DFT results

TiMo2Al8 in Cm by rev-vdW-DF2 -> density of states within about 0.4 eV of the Fermi energy 0.446 states/eV per atom